Task: estimate the r²SCAN+rVV10 result for rutile-type TiO2 with 1 substitutional Mg on the Ti sublattice and 1 vacancy on the O sublattice per 8-formula-unit cell (lowest-energy config. found, (001) film, ε_biaxial = -2%, SG Cm) (remark: not checked against measurements).
Answer: computed bandgap 2.6 eV

Task: estimate the HSE06 on r²SCAN+rVV10 geometries result for wurtzite ZnO doped with 33.3% Be on the cation sites (zero pressure, single Zn32Be16O48 SQS realization, uniform (no nucleation or domain walls) switching through the layered hexagonal structure).
Answer: computed bandgap (at the transition state) 3.6 eV

Q: What does HSE06 on r²SCAN+rVV10 geometries give for ZrO2:(Al,Ta) in the polar Pca2₁ phase, on 6.25% and 6.25% of cation sites respectively (σ = 0, single SQS configuration, Zr28Al2Ta2O64) (remark: not checked against measurements)?
A: The computed bandgap (counting any defect levels) is 5.3 eV.

Q: What does HSE06 on r²SCAN+rVV10 geometries give for the 180° domain wall on (100) in polar orthorhombic (Pca21) ZrO2 (with the tetragonal pattern reversed and the polar layers in register, strained across the polar axis by 0% along a and +3% along b) (remark: not checked against measurements)?
A: The computed bandgap (of a single domain, on the supercell's k-mesh) is 5.4 eV, the computed bandgap (with the walls, on the supercell's k-mesh) is 5.5 eV, the VBM energy measured from the VBM of a single domain is -0.02 eV and the CBO relative to a single domain is 0.00 eV.

Task: estimate the LDA result for zinc blende GaN with As on 8.33% of the anion sites (stress-free, Ga48N44As4 cell) (remark: the same calculation in HSE06 missed its lab check).
Answer: computed bandgap (counting any defect levels) 0.9 eV

Q: What does HSE06 on r²SCAN+rVV10 geometries give for Pbcn-phase HfO2 (fully relaxed cell)?
A: The computed bandgap is 6.5 eV.

Q: What does HSE06 on r²SCAN+rVV10 geometries give for the polar Pca2₁ phase of ZrO2 with 9.38 cat.% Ce (no applied stress, Zr29Ce3O64 quasirandom supercell (one configuration), homogeneous reversal via polar-spacer layer interchange)?
A: The computed bandgap (at the transition state) is 4.0 eV.

Q: What does r²SCAN+rVV10 give for a stack of α-In2Se3 (fourfold side up), α-In2Se3 (fourfold side down) and α-In2Se3 (fourfold side down) (bottom to top) in AcBbA CbBaC AbBcA stacking (stacking listed bottom to top, anions in uppercase) (remark: not checked against measurements; rough, as the gap is nearly or fully closed)?
A: The computed bandgap is 0.0 eV.

Q: What does LDA give for wurtzite Al0.75Sc0.25N doped with 16.7% Y on the cation sites ((0001) film, -2% epitaxial strain, one Al28Sc12Y8N48 SQS supercell) (remark: the same calculation in HSE06 missed its lab check)?
A: The computed bandgap (counting any defect levels) is 3.0 eV.

Task: estimate the HSE06 on r²SCAN+rVV10 geometries result for ZrO2:(Y,Ta) in the polar Pca2₁ phase, on 6.25% and 6.25% of cation sites respectively ((001) film, -2% epitaxial strain, one Zr28Y2Ta2O64 SQS supercell) (remark: not checked against measurements).
Answer: computed bandgap (counting any defect levels) 5.3 eV

Task: estimate the HSE06 on r²SCAN+rVV10 geometries result for the 4H phase of TbScO3 (unstressed P31c structure) (remark: not checked against measurements; the 4H hexagonal cell's phonons weren't tested; 4f levels left out).
Answer: computed bandgap 5.7 eV

Task: estimate the HSE06 on r²SCAN+rVV10 geometries result for Sc-substituted Pbca Hf0.5Zr0.5O2 (antipolar orthorhombic), Sc/(all cations) = 18.8%, compensating O vacancy site fraction = 4.69% (σ = 0, single SQS configuration, Hf13Zr13Sc6O61) (remark: not checked against measurements).
Answer: computed bandgap (counting any defect levels) 5.5 eV

Task: estimate the HSE06 on r²SCAN+rVV10 geometries result for polar orthorhombic Hf0.5Zr0.5O2 (space group Pca2_1) with 3.12% of the cations replaced by Ta and 1.56% of the anions replaced by N (zero stress, one Zr16Hf15TaO63N SQS supercell, best unconstrained minimum-energy path found for switching 32 f.u.).
Answer: computed bandgap (at the transition state) 5.0 eV

Q: What does PBEsol give for wurtzite ZnO doped with 8.33% Ca on the cation sites ((0001) film, +1% epitaxial strain, one Zn44Ca4O48 SQS supercell) (remark: the same calculation in HSE06 missed its lab check)?
A: The computed bandgap (counting any defect levels) is 1.0 eV.

Task: estimate the HSE06 on r²SCAN+rVV10 geometries result for wurtzite GaN with Zn on 4.17% of the cation sites and Ti on 4.17% of the cation sites (stress-free, one quasi-random Ga44Zn2Ti2N48 cell) (remark: this method missed its lab check).
Answer: computed bandgap (counting any defect levels) 3.2 eV

Q: What does HSE06 on r²SCAN+rVV10 geometries give for antipolar orthorhombic Pbca Hf0.5Zr0.5O2 with cation fractions of 6.25% lanthanum and 6.25% tantalum (σ = 0, single SQS configuration, Hf14Zr14La2Ta2O64) (remark: not checked against measurements)?
A: The computed bandgap (counting any defect levels) is 5.2 eV.

Task: estimate the HSE06 on r²SCAN+rVV10 geometries result for wurtzite ZnO with Sc on 4.17% of the cation sites and compensating vacancies on 2.08% of the cation sites (stress-free, one quasi-random Zn45Sc2O48 cell) (remark: this method missed its lab check).
Answer: computed bandgap (counting any defect levels) 2.5 eV

Q: What does r2SCAN give for the tetragonal (P42/nmc) phase of ZrO2 doped with Gd on 6.25% of cation sites, with 1.56% of the O sites vacant for charge compensation (Zr30Gd2O63 SQS supercell, one configuration, matched to the polar phase's (001) plane at +2% biaxial strain, own lowest-energy orientation) (remark: not checked against measurements; the tetragonal cell is distorted, and is tetragonal only on average; 4f levels left out)?
A: The computed bandgap (counting any defect levels) is 4.5 eV.

Task: estimate the HSE06 on r²SCAN+rVV10 geometries result for wurtzite GaN doped with 4.17% La on the cation sites (zero pressure, single Ga46La2N48 SQS realization, uniform (no nucleation or domain walls) switching through the layered hexagonal structure).
Answer: computed bandgap (at the transition state) 2.5 eV

Q: What does HSE06 give for the P21/c monoclinic phase of HfO2 with In dopants on 6.25% of cation sites and Ta co-dopants on 6.25% (σ = 0, single SQS configuration, Hf28In2Ta2O64) (remark: not checked against measurements)?
A: The computed bandgap (counting any defect levels) is 5.2 eV.

Q: What does HSE06 on r²SCAN+rVV10 geometries give for the polar Pca2₁ phase of ZrO2 with 6.25 cat.% Si ((111) film, -2% epitaxial strain, one Zr30Si2O64 SQS supercell) (remark: not checked against measurements; the polar phase is strongly distorted)?
A: The computed bandgap (counting any defect levels) is 5.5 eV.

Q: What does HSE06 on r²SCAN+rVV10 geometries give for wurtzite AlN doped with 33.3% Gd on the cation sites (uniform switching path through layered-hexagonal, (0001) film, ε_biax = -2%, one quasirandom Al32Gd16N48 cell) (remark: 4f levels left out)?
A: The computed bandgap (at the transition state) is 2.7 eV.

Q: What does HSE06 on r²SCAN+rVV10 geometries give for AlN in the flat-layer P6_3/mmc-type hexagonal structure (planarity imposed), 16.7% of cation sites occupied by Ga (σ = 0, single SQS configuration, Al40Ga8N48) (remark: this method missed its lab check)?
A: The computed bandgap (counting any defect levels) is 4.3 eV.

Task: estimate the HSE06 on r²SCAN+rVV10 geometries result for Ga/F co-doped SrTiO3 perovskite (1 Ga replacing Ti and 1 F replacing O per 8 f.u.) (lowest-energy configuration found, zero stress, space group Pm) (remark: not checked against measurements; its symmetry isn't settled).
Answer: computed bandgap 3.4 eV

Task: estimate the HSE06 on r²SCAN+rVV10 geometries result for wurtzite AlN with Ca on 25% of the cation sites and Ta on 12.5% of the cation sites (stress-free, one quasi-random Al30Ca12Ta6N48 cell, uniform polarization reversal through the layered hexagonal structure).
Answer: computed bandgap (at the transition state) 2.0 eV

Q: What does LDA give for the perovskite compound CaZrO3 ((110)-oriented film under +2% biaxial strain, Pnma phase) (remark: not checked against measurements)?
A: The computed bandgap is 4.1 eV.

Task: estimate the HSE06 result for ZrO2 in the monoclinic P21/c phase, Al substituting on 6.25% of cation sites and F on 3.12% of anion sites (σ = 0, single SQS configuration, Zr30Al2O62F2) (remark: not checked against measurements).
Answer: computed bandgap (counting any defect levels) 5.3 eV

Q: What does HSE06 give for tetragonal (P42/nmc) Hf0.5Zr0.5O2 with La on 6.25% of the cation sites and compensating vacancies on 1.56% of the O sites (stress-free, one quasi-random Hf15Zr15La2O63 cell) (remark: not checked against measurements; the tetragonal cell is distorted, and is tetragonal only on average)?
A: The computed bandgap (counting any defect levels) is 5.5 eV.

Task: estimate the HSE06 result for Al/V co-doped tetragonal HfO2 (P42/nmc) with 6.25% Al and 6.25% V on the cation sites (σ = 0, single SQS configuration, Hf28Al2V2O64) (remark: not checked against measurements; the tetragonal cell is distorted, and is tetragonal only on average).
Answer: computed bandgap (counting any defect levels) 4.2 eV

Q: What does DD-PBE0 on r²SCAN+rVV10 geometries give for perovskite SrTiO3 ((110) film at +0.5% biaxial strain, space group P1) (remark: not checked against measurements; its symmetry isn't settled)?
A: The computed bandgap is 3.4 eV.

Q: What does HSE06 on r²SCAN+rVV10 geometries give for wurtzite GaN doped with 4.17% B on the cation sites ((0001) film biaxially strained by -3%, one Ga46B2N48 SQS, P reversal in 48 f.u., lowest path found, path unconstrained)?
A: The computed bandgap (at the transition state) is 3.5 eV.

Task: estimate the HSE06 on r²SCAN+rVV10 geometries result for a bilayer of MoSSe (S-Mo-Se from the bottom) on MoSe2 in AbA BaB stacking (sites lettered from the bottom, anions in capitals, strained to a common lattice) (remark: not checked against measurements).
Answer: computed bandgap 1.2 eV